Calculated properties

| formula | symmetry | system | method | remark | result |
|---|---|---|---|---|---|
| Na₃MgF₆ | No. 148 | - | DFT-HSE06 | - | largest unsigned sphere-projected magnetic moment among fluorine sites 0.18 Bohr magnetons |
| CaRhIr₂B₂ | No. 65 | - | DFT-r2SCAN | - | electric field gradient Vzz at Ir 7.93 ×10²¹ V/m²; EFG asymmetry (Ir) 0.89; unsigned quadrupole coupling constant (QCC) of Ir 157 MHz; highest nuclear quadrupole resonance frequency of iridium 88.0 MHz; EFG asymmetry (B) 0.33 |
| Hf₂TlC MAX phase | - | - | HSE06 with spin–orbit coupling | - | intrinsic thermopower at 600 K 5 uV/K; intrinsic thermopower at 900 K 8 uV/K |
| V3MnRu4 | Pmmm | - | r²SCAN with spin–orbit coupling | - | μ_orb of Mn (spins ∥ a) 0.019 Bohr magnetons; local orbital moment on Mn for spin quantisation along the c axis 0.018 Bohr magnetons |
| BaRuV₂O₈ | No. 12 | 99Ru Mössbauer effect | DFT-r2SCAN | - | eQV_zz(Ru) 1.10 mm/s; electric field gradient Vzz at Ru 14.2 ×10²¹ V/m²; EFG asymmetry (Ru) 0.23 |
| Ba₃TiSn₂O₉ | No. 164 | electron carriers | HSE06 with spin–orbit coupling | - | largest ratio of power factor to scattering time at 300 K 4.6 ×10¹⁰ W/(m K² s) |
| CaCuRhO₄ | No. 15 | - | r²SCAN+U | - | mean Bader basin volume V_Bader of Ca 11.4 Å³; mean Bader basin volume V_Bader of Cu 10.5 Å³; mean Bader basin volume V_Bader of Rh 11.2 Å³; mean Bader basin volume V_Bader of O 12.2 Å³ |
| RbNa₂CrF₈ | No. 2 | - | r²SCAN+U shifted to the HSE06 gap | - | RI at 589 nm (vibration direction 34° from b) 1.47; refractive index at 40° from [001] at a wavelength of 589 nm 1.51; 589 nm refractive index along an indicatrix axis inclined at 6° to a 1.66 |
| Na₂AgOsCl₈ | No. 10 | - | r²SCAN+rVV10 | - | electric field gradient Vzz at Ag -7.29 ×10²¹ V/m²; EFG asymmetry (Ag) 0.18 |
| dicopper sulfate | No. 15 | T = 300 K | DFT-r2SCAN | - | median vg (heat carriers, lowest-κ direction) 1.0 km s⁻¹ |
| amorphous Fe₆₉Co₁₅Ta₁₀Zr₆ alloy | - | - | DFT-r2SCAN | a learned potential made the glass; the density missed its lab check | mean coordination by solid-angle shells 12.680; mean bond length by solid-angle shells 2.653 Å |
| La6CoAu2N | P21/c | - | DFT-r2SCAN | - | electric field gradient Vzz at Au -13.9 ×10²¹ V/m²; EFG asymmetry (Au) 0.85 |
| SrPb₂CrF₈ | No. 2 | - | r²SCAN with spin–orbit coupling | - | m_orb(Cr) for M ∥ [1 0.67 0.28] -0.036 Bohr magnetons; m_orb(Cr) for M ∥ [−0.77 1 −0.44] -0.010 Bohr magnetons |
| Mn₂Au₈Zn | No. 12 | - | r²SCAN with spin–orbit coupling | - | Mn orbital moment for magnetization along the b axis -0.002 Bohr magnetons; m_orb(Mn) for M ∥ [−0.43 0 1] -0.003 Bohr magnetons |
| Ca₄SiN₄ | No. 14 | electron carriers | HSE06 with spin–orbit coupling | - | Seebeck coefficient α for a doping density of 1e+21/cm³ at 600 K -30 uV/K |
| In₄Sn₃O₁₂ | No. 1 | Pm-on-In substitution (Pm_In), at (0, 0, 0) on Wyckoff site 1a, growth optimized to form this defect | r²SCAN with HSE06 band edges | further charges may be stable | formation energy in the 0 charge state with the Fermi level at the valence band maximum 0.86 eV |